* 2H-WTe2 (P63/mmc), sheet, 2 layers: rev-vdW-DF2 ionization potential 4.91 eV